{"formula": "the reaction H2* → 2 H* on Mo(321) precovered with 3.6 N(CH3)2 per nm²", "case": "1.11 nm² cell", "xc": "harmonic transition-state theory on rev-vdW-DF2", "remark": "this method missed its lab check on clean surfaces' barriers", "log10 of the backward rate constant in s⁻¹ (300 °C, per site at unit coverages)": 2.0, "log10 of the reaction probability per collision from the gas (300 °C, if the layer doesn't block it)": 0.0}
{"formula": "the reaction SiH4* + F* → SiH3* + HF* on Si-terminated Mo3Si(110) precovered with 17.7 F per nm²", "case": "1.35 nm² cell", "xc": "harmonic transition-state theory on optB88-vdW//rev-vdW-DF2", "remark": "the same calculation in rev-vdW-DF2 missed its lab check on clean surfaces' barriers; the surface itself rearranges; the layer rearranges into a higher form than its reference, and a lower one may exist; only an estimate, as no saddle converged", "log10 of the backward rate constant in s⁻¹ (300 °C, per site at unit coverages)": 2.0}
{"formula": "Al(C₂H₅)₃* dissociation to Al(C₂H₅)₂* + C₂H₅* on Ni₂Al₃(101̄1)-Al", "xc": "harmonic transition-state theory on RPBE//rev-vdW-DF2", "remark": "no saddle, as the path falls straight to the products; a reactant or product has no intact minimum", "log10 of the backward rate constant in s⁻¹ (300 °C, per site at unit coverages)": 5.8}
{"formula": "Si₃H₈* → SiH₃SiHSiH₃* + H* on Ni/Si-terminated NiSi(111) with 1.9 acac per nm²", "case": "1.54 nm² cell, acac: acetylacetonate", "xc": "harmonic transition-state theory on RPBE//rev-vdW-DF2", "log10 of the backward rate constant in s⁻¹ (300 °C, per site at unit coverages)": 3.3}
{"formula": "reaction RhCl(CO)₂* + H* → Rh(CO)₂* + HCl* on the Rh(111) surface", "xc": "harmonic transition-state theory on RPBE//rev-vdW-DF2", "remark": "a ligand is bound by another atom than usual; no saddle, and the path may rise further", "log10 of the backward rate constant in s⁻¹ (300 °C, per site at unit coverages)": 13.0}
{"formula": "H₂O₂* → OOH* + H*, Ir(111), 2.5 Me-amd nm⁻² precoverage", "case": "1.61 nm² cell, Me-amd: N,N'-dimethylacetamidinate", "xc": "harmonic transition-state theory on RPBE//rev-vdW-DF2", "remark": "an adsorbed state may be short-lived", "log10 of the backward rate constant in s⁻¹ (300 °C, per site at unit coverages)": 9.4}
{"formula": "the reaction SiH4* → SiH3* + H* on Si-terminated NbSi2(10-12) precovered with 16.9 Nb per nm²", "case": "1.53 nm² cell", "xc": "harmonic transition-state theory on r2SCAN+rVV10//rev-vdW-DF2", "remark": "the same calculation in rev-vdW-DF2 missed its lab check on clean surfaces' barriers; the surface itself rearranges; the layer rearranges into a lower form than its reference; an adsorbed state may be short-lived; counts from the reactant's rearranged layer; the layer is metastable", "log10 of the backward rate constant in s⁻¹ (300 °C, per site at unit coverages)": 5.1}
{"formula": "reaction Si3H8* → SiH3SiH2* + SiH3* on Si-terminated CoSi2(111) precovered with 0.7 iPr-dad per nm²", "case": "1.49 nm² cell, iPr-dad: 1,4-diisopropyl-1,4-diazabutadiene", "xc": "harmonic transition-state theory on RPBE//rev-vdW-DF2", "log10 of the backward rate constant in s⁻¹ (300 °C, per site at unit coverages)": -7.8, "log10 of the reaction probability per collision from the gas (300 °C, if the layer doesn't block it)": -16.9}